DFT results

Compound; Symmetry; Case; Theory; Remark; Result
HfO2; -; O migration by the vacancy mechanism, monoclinic, charge +2; CCSD(T) embedded in RPA+; not checked against measurements; migration barrier for the third-shortest hop (2.65 Å) 0.94 eV
SiC; -; N migration by the interstitial mechanism, 3C, charge +1, unpaired electrons: 2; DFT (r2SCAN); "If the spin changes on the way, to 0 unpaired electrons, the barrier in r2SCAN could be as low as 1.42 eV; If the spin changes on the way, to 0 unpaired electrons, the barrier in HSE06 could be as low as 1.19 eV; this method missed its lab check"; migration energy for three-dimensional diffusion 2.69 eV
ZrO2; -; F migration by the interstitial mechanism, tetragonal, charge -1; RPA+ on HSE06's orbitals; "With this defect the whole of the smaller supercell can distort from the tetragonal structure, and fall in r2SCAN by 0.4 eV; this method missed its lab check"; migration energy for three-dimensional diffusion 1.34 eV
WS2; -; Fe migration by the interstitial mechanism, bulk 2H, charge +1, unpaired electrons: 3; RPA+ on HSE06's orbitals; "The program warned of gap_may_close; this method missed its lab check"; migration barrier in the (0 0 1) plane 0.37 eV
rutile SnO2; -; migration of the tungsten interstitial, q = +6; DFT (r2SCAN); "r2SCAN's barrier changed by -0.32 eV from the smaller supercell to the larger, so it may not be converged in the cell's size; In r2SCAN another form that isn't compact lies up to 0.2 eV below the one that the barrier counts from; The lowest form's or the saddle's largest moves, in the smaller cell and then in HSE06, add up to over 0.8 Å, so HSE06's value is less sure"; "migration barrier in the (0 0 1) plane 1.44 eV; 3D migration energy E_m (upper bound) 2.14 eV"
ZnS; -; Be migration by the interstitial mechanism, zinc-blende, charge +2; DFT (r2SCAN); this method missed its lab check; migration energy for three-dimensional diffusion 1.29 eV
BN; P63/mmc; Sn migration by the interstitial mechanism, hexagonal, charge 0, unpaired electrons: 2; hybrid DFT (HSE06); -; migration barrier in the (0 0 1) plane 0.00 eV
MgO; -; Mg migration by the vacancy mechanism, rock-salt, charge -2; CCSD(T) embedded in RPA+; not checked against measurements; migration barrier for a nearest-neighbor hop of 2.97 Å 2.08 eV
zinc-blende BAs; -; migration of the sodium interstitial, q = +1; hybrid DFT (HSE06); this method missed its lab check; migration energy for three-dimensional diffusion 1.99 eV
tetragonal SrTiO3; -; migration of the strontium vacancy, q = -2; RPA+ on r²SCAN's orbitals; "In 80 sites r2SCAN's value is 4.21 eV, so it may not be converged with the cell's size; not checked against measurements"; migration barrier for a nearest-neighbor hop of 3.90 Å 4.08 eV
Al2O3; C2/m; Be migration by the interstitial mechanism, θ-phase, charge +2; hybrid DFT (HSE06); -; migration barrier along [0 1 0] 0.80 eV
diamond-cubic Si; -; migration of the titanium interstitial, q = 0, unpaired electrons: 2; RPA+ on r²SCAN's orbitals; r2SCAN's gap at that k-point is only 0.39 eV in one structure, and the RPA is unsure at small gaps; migration energy for three-dimensional diffusion 1.92 eV
anatase TiO2; -; migration of the titanium vacancy, q = -4; CCSD(T) embedded in RPA+; not checked against measurements; migration barrier for a nearest-neighbor hop of 3.05 Å 2.07 eV
ordered ferroelectric Hf0.5Zr0.5O2; -; migration of the tungsten interstitial, q = +6; DFT (r2SCAN); "r2SCAN's barrier changed by -1.08 eV from the smaller supercell to the larger, so it may not be converged in the cell's size; In r2SCAN a form with the displaced host atom further from the guest, or the host further rearranged, lies up to 0.8 eV below the lowest compact form; The r2SCAN search in 96 sites also met a path whose top is at only about 2.0 eV"; "migration barrier along [0 0 1] 2.64 eV; upper limit of the migration energy within the (0 1 0) plane 2.77 eV; 3D migration energy E_m (upper bound) 4.34 eV"
bulk 2H-MoS2; -; migration of the zinc interstitial, q = 0; RPA+ on r²SCAN's orbitals; "r2SCAN's gap at that k-point is only 0.25 eV in one structure, and the RPA is unsure at small gaps; this method missed its lab check"; migration barrier in the (0 0 1) plane 0.92 eV
zinc-blende InP; -; migration of the sodium interstitial, q = +1; DFT (r2SCAN); -; migration barrier in all three dimensions 0.90 eV
GeO2; -; S migration by the interstitial mechanism, α-quartz, charge 0; CCSD(T) embedded in RPA+; this method missed its lab check; migration barrier along [0 0 1] 1.05 eV
zinc-blende ZnTe; -; migration of the lithium interstitial, q = +1; DFT (r2SCAN); -; migration barrier in all three dimensions 0.35 eV
wurtzite AlN; -; migration of the silicon interstitial, q = +4; hybrid DFT (HSE06); "r2SCAN's barrier changed by +0.40 eV from the smaller supercell to the larger, so it may not be converged in the cell's size; r2SCAN's value in the smaller cell, where this and the later corrections are taken, differs from the larger cell's by 0.41 eV; this method missed its lab check"; migration barrier in the (0 0 1) plane 2.86 eV
bixbyite Y2O3; -; migration of the carbon interstitial, q = +4; RPA+ on r²SCAN's orbitals; this method missed its lab check; migration energy for three-dimensional diffusion 2.08 eV
zinc-blende AlAs; -; migration of the Si_Al–V_Al pair, q = -2; DFT (r2SCAN); -; "migration barrier in all three dimensions 2.36 eV; energy of the highest-lying transition state in which the impurity atom moves 2.36 eV"
zinc-blende GaAs; -; migration of the tantalum interstitial, q = +2, unpaired electrons: 3; DFT (r2SCAN); If the spin changes on the way, to 1 unpaired electrons, the barrier in r2SCAN could be as low as 1.73 eV; migration barrier in all three dimensions 1.83 eV
C; -; Ca migration by the interstitial mechanism, diamond-cubic, charge +2, unpaired electrons: 2; DFT (r2SCAN); "In r2SCAN a form with the displaced host atom further from the guest, or the host further rearranged, lies up to 0.6 eV below the lowest compact form; If the spin changes on the way, to 0 unpaired electrons, the barrier in r2SCAN could be as low as 2.29 eV, or lower if opposite spins part; If the spin changes on the way, to 0 unpaired electrons, the barrier in HSE06 could be as low as 2.50 eV, or lower if opposite spins part"; migration energy for three-dimensional diffusion 2.46 eV
zinc-blende CdTe; -; migration of the nitrogen interstitial, q = 0, unpaired electrons: 1; hybrid DFT (HSE06); The search reached its limit of time before it had tried every likely hop, so a lower path is likelier than usual; migration barrier in all three dimensions 0.96 eV